gaseous WO2Cl2 (name: dichlorodioxotungsten) was studied in CCSD(T)//ωB97X-D3(BJ) (remark: not checked against measurements), where its vertical ionization energy equals 11.90 eV, its adiabatic IE equals 11.60 eV, its vertical electron affinity EA_v equals 1.43 eV, its AEA equals 2.15 eV and its vertical detachment energy of the anion equals 2.75 eV. Within B2GP-PLYP-D3(BJ)//ωB97X-D3(BJ), gaseous W(CF3)F5 (name: pentafluoro(trifluoromethyl)tungsten) (remark: not checked against measurements) is found to have a vertical ionization energy of 12.17 eV, an IE_ad (rearranged cation structure) of 9.34 eV, a vertical electron affinity EA_v of 2.70 eV, an AEA of 3.68 eV and a vertical detachment energy of the anion of 4.23 eV. gaseous AlH2Me (name: dihydrido(methyl)aluminium) was studied in B2GP-PLYP-D3(BJ)//ωB97X-D3(BJ), where its vertical ionization energy equals 10.51 eV and its adiabatic IE equals 9.48 eV. Within PBE0-D3(BJ)//ωB97X-D3(BJ), gaseous AsH2(NEtMe) (name: (ethylmethylamino)arsine) (remark: not checked against measurements) is found to have a vertical ionization energy of 8.18 eV. Within PBE0-D3(BJ)//ωB97X-D3(BJ), gaseous InMe2(OH) (name: hydroxodimethylindium) (remark: not checked against measurements) is found to have a vertical ionization energy of 9.38 eV, an adiabatic IE of 8.52 eV, an AEA of 0.42 eV and a vertical detachment energy of the anion of 1.21 eV. gaseous ZnH(NEtMe) (name: (ethylmethylamido)hydridozinc) was studied in r²SCAN-D4//ωB97X-D3(BJ) (remark: not checked against measurements), where its vertical ionization energy equals 7.47 eV and its adiabatic IE equals 7.29 eV. Within ωB97M-V//ωB97X-D3(BJ), gaseous IrOCl4 (name: tetrachlorooxoiridium) (remark: not checked against measurements; spin-contaminated; lacks the spin-orbit correction) is found to have a vertical ionization energy of 10.64 eV. gaseous SnH(NMe2) (name: (dimethylamido)hydridotin) was studied in PBE0-D3(BJ)//ωB97X-D3(BJ) (remark: not checked against measurements), where its vertical ionization energy equals 8.32 eV, its adiabatic IE equals 7.62 eV, its vertical electron affinity EA_v equals 0.45 eV, its AEA equals 0.65 eV and its vertical detachment energy of the anion equals 0.82 eV. gaseous InH2(SMe) (name: dihydrido(methanethiolato)indium) was studied in r²SCAN-D4//ωB97X-D3(BJ) (remark: not checked against measurements), where its vertical ionization energy equals 8.88 eV, its adiabatic IE equals 8.39 eV, its vertical electron affinity EA_v equals 0.27 eV, its AEA equals 0.83 eV and its vertical detachment energy of the anion equals 1.56 eV. Within CCSD(T)//ωB97X-D3(BJ), gaseous W(CO)3 (name: tricarbonyltungsten) (remark: not checked against measurements) is found to have a vertical ionization energy of 8.19 eV, an adiabatic IE of 8.09 eV, a vertical electron affinity EA_v of 1.78 eV, an AEA of 1.88 eV and a vertical detachment energy of the anion of 1.89 eV. Within B2GP-PLYP-D3(BJ)//ωB97X-D3(BJ), gaseous Mo(CO)4(PF3) (name: tetracarbonyl(trifluorophosphine)molybdenum) (remark: not checked against measurements) is found to have a vertical ionization energy of 8.74 eV, an adiabatic IE of 8.46 eV, a vertical electron affinity EA_v of 1.88 eV, an AEA of 2.16 eV and a vertical detachment energy of the anion of 2.42 eV. gaseous Zr(NH2)4 (name: tetraamidozirconium) was studied in r²SCAN-D4//ωB97X-D3(BJ) (remark: not checked against measurements), where its vertical ionization energy equals 8.14 eV and its adiabatic IE equals 7.78 eV. gaseous RhCl(OH) (name: chloro(hydroxo)rhodium) was studied in B2GP-PLYP-D3(BJ)//ωB97X-D3(BJ) (remark: not checked against measurements), where its vertical ionization energy equals 9.93 eV, its adiabatic IE equals 9.58 eV, its vertical electron affinity EA_v equals 2.54 eV, its AEA equals 2.68 eV and its vertical detachment energy of the anion equals 2.92 eV. Within ωB97M-V//ωB97X-D3(BJ), gaseous WF5(OtBu) (name: (tert-butoxo)pentafluorotungsten) (remark: not checked against measurements) is found to have a vertical ionization energy of 11.77 eV, a vertical electron affinity EA_v of 1.89 eV, an AEA of 2.47 eV and a vertical detachment energy of the anion of 3.11 eV. gaseous Ru(CO)(PH3) (name: carbonyl(phosphine)ruthenium) was studied in ωB97M-V//ωB97X-D3(BJ) (remark: not checked against measurements; a ground state's spin is unsure), where its vertical ionization energy equals 6.96 eV and its adiabatic IE equals 6.50 eV. Within PBE0-D3(BJ)//ωB97X-D3(BJ), gaseous ZrCl4(AsH3) (name: (arsine)tetrachlorozirconium) (remark: not checked against measurements) is found to have a vertical ionization energy of 10.10 eV, an adiabatic IE of 9.41 eV, a vertical electron affinity EA_v of 1.10 eV, an AEA of 1.52 eV and a vertical detachment energy of the anion of 1.94 eV. gaseous Te(NH2)2 (name: diamidotellurium) was studied in r²SCAN-D4//ωB97X-D3(BJ) (remark: not checked against measurements), where its vertical ionization energy equals 8.18 eV, its adiabatic IE equals 7.58 eV, its AEA equals 0.41 eV and its vertical detachment energy of the anion equals 1.49 eV. gaseous BrCN (name: cyanogen bromide) was studied in PBE0-D3(BJ)//ωB97X-D3(BJ), where its vertical ionization energy equals 11.67 eV and its adiabatic IE equals 11.55 eV. Within r²SCAN-D4//ωB97X-D3(BJ), gaseous CF3SH (name: trifluoromethanethiol) (remark: this method's mean absolute error is over its lab check's limit) is found to have a vertical ionization energy of 10.73 eV. gaseous Mo(NH2) (name: amidomolybdenum) was studied in B2GP-PLYP-D3(BJ)//ωB97X-D3(BJ) (remark: not checked against measurements; a structure keeps a stray imaginary mode), where its vertical ionization energy equals 6.87 eV, its adiabatic IE equals 6.73 eV, its vertical electron affinity EA_v equals 0.46 eV and its AEA equals 0.51 eV. gaseous AlCl(OH) (name: chloro(hydroxo)aluminium) was studied in ωB97M-V//ωB97X-D3(BJ) (remark: not checked against measurements), where its vertical ionization energy equals 8.41 eV, its adiabatic IE equals 7.45 eV, its vertical electron affinity EA_v equals 1.53 eV, its AEA equals 2.05 eV and its vertical detachment energy of the anion equals 2.58 eV. Within B2GP-PLYP-D3(BJ)//ωB97X-D3(BJ), gaseous MgH(OEt) (name: ethoxohydridomagnesium) (remark: not checked against measurements) is found to have a vertical ionization energy of 9.57 eV, an adiabatic IE of 9.06 eV, an AEA of 0.17 eV and a vertical detachment energy of the anion of 0.77 eV. gaseous Rh(C5Me5)(cod) (name: (1,5-cyclooctadiene)(pentamethylcyclopentadienyl)rhodium) was studied in ωB97M-V//ωB97X-D3(BJ) (remark: not checked against measurements), where its vertical ionization energy equals 6.46 eV and its adiabatic IE equals 5.99 eV. gaseous SF5Cl (name: chloropentafluorosulfur) was studied in CCSD(T)//ωB97X-D3(BJ) (remark: not checked against measurements), where its vertical ionization energy equals 12.83 eV, its vertical electron affinity EA_v equals 0.60 eV and its vertical detachment energy of the anion equals 4.09 eV. Within ωB97M-V//ωB97X-D3(BJ), gaseous SF2Cl (name: chlorodifluorosulfur) (remark: not checked against measurements) is found to have a vertical ionization energy of 10.26 eV, a vertical electron affinity EA_v of 2.33 eV and a vertical detachment energy of the anion of 4.08 eV. gaseous CrO2I2 (name: diiododioxochromium) was studied in ωB97M-V//ωB97X-D3(BJ) (remark: not checked against measurements; the double hybrid and the other functionals disagree; spin-contaminated), where its vertical ionization energy equals 9.62 eV. gaseous Sn(OtBu) (name: (tert-butoxo)tin) was studied in CCSD(T)//ωB97X-D3(BJ) (remark: not checked against measurements), where its vertical ionization energy equals 6.46 eV, its adiabatic IE equals 6.22 eV, its vertical electron affinity EA_v equals 0.79 eV, its AEA equals 0.95 eV and its vertical detachment energy of the anion equals 1.02 eV. Within B2GP-PLYP-D3(BJ)//ωB97X-D3(BJ), gaseous MgCp (name: (cyclopentadienyl)magnesium) (remark: not checked against measurements) is found to have a vertical ionization energy of 6.74 eV, an adiabatic IE of 6.58 eV, a vertical electron affinity EA_v of 0.67 eV, an AEA of 0.93 eV and a vertical detachment energy of the anion of 1.74 eV. Within B2GP-PLYP-D3(BJ)//ωB97X-D3(BJ), gaseous InMe(NHMe) (name: methyl(methylamido)indium) (remark: not checked against measurements) is found to have a vertical ionization energy of 7.22 eV, an adiabatic IE of 6.11 eV, a vertical electron affinity EA_v of 1.05 eV, an AEA of 1.51 eV and a vertical detachment energy of the anion of 1.74 eV. gaseous RhF2Cl (name: chlorodifluororhodium) was studied in CCSD(T)//ωB97X-D3(BJ) (remark: not checked against measurements), where its vertical ionization energy equals 11.02 eV, its adiabatic IE equals 10.95 eV and its vertical electron affinity EA_v equals 3.31 eV. gaseous W(CO)5(NH3) (name: amminepentacarbonyltungsten) was studied in r²SCAN-D4//ωB97X-D3(BJ) (remark: not checked against measurements), where its vertical ionization energy equals 7.79 eV, its adiabatic IE equals 7.74 eV, its vertical electron affinity EA_v equals 0.87 eV, its AEA equals 1.09 eV and its vertical detachment energy of the anion equals 1.10 eV. gaseous LaCl2 (name: lanthanum dichloride) was studied in CCSD(T)//ωB97X-D3(BJ), where its vertical ionization energy equals 6.03 eV.